Compound; Space group; System; Theory; Result; experimental value
HfTi4N4; I4/m, No. 87; face: (0 0 1); r2SCAN meta-GGA; area fraction of {001} facets in the Wulff shape 34 %; -
RbTaW6S14; P-6, No. 174; -; r2SCAN+rVV10; total magnetic moment per atom 0.00 μ_B/atom; -
K2PdSi5S12; P4/n, No. 85; phosphorus replacing sulfur; r2SCAN, against HSE06's band edges; "energy of the defect's acceptor level (E_VBM = 0) 0.66 eV; min(ET − EV, EC − ET) for the deepest defect level 0.66 eV; classical carrier capture barrier ΔEb 1.71 eV"; -
Ni10Mn3O16; C2/m, No. 12; -; r2SCAN+U; mean atomic volume 9.9 Å³/atom; -
Pd2Cu10AgAu11; P4/mmm, No. 123; -; r2SCAN meta-GGA; total magnetic moment per atom 0.00 μ_B/atom; -
NaPt8 (001); C2/m, No. 12; -; r2SCAN meta-GGA; surface energy γ 1.13 J/m^2; -
TaNb2N3; P-62m, No. 189; -; r2SCAN meta-GGA; "crystallographic density Dx 9.88 g cm⁻³; E_compound − E_competing phases 8 meV per atom; cohesive energy 7.21 eV per atom; density of states at the Fermi level 0.09 per eV per atom"; -
Ta2O5; Pmmn, No. 59; -; HSE06 hybrid DFT; calculated band gap 3.78 eV; Ta2O5 (phase not stated): band gap 4.0 eV (approximate)
NaCu3Ti4O12; Im-3, No. 204; -; r2SCAN meta-GGA; "crystallographic density Dx 4.98 g cm⁻³; E_compound − E_competing phases 18 meV per atom; cohesive energy 5.65 eV per atom; density of states at the Fermi level 0.13 per eV per atom"; -
BaLaMgNbO6; R3, No. 146; -; HSE06 hybrid DFT; "calculated Eg (direct) 5.11 eV; calculated band gap including spin-orbit coupling 5.11 eV"; -
BaAc3Cu2N4; Amm2, No. 38; compare: mixture; DFT (PBEsol); "PBEsol equilibrium volume 19.07 Å³/atom; formation energy calculated with the PBEsol functional -0.816 eV per atom"; -
La2Ni3; Cmce; (131) surface, no spin; r2SCAN meta-GGA; electron work function 2.67 eV; -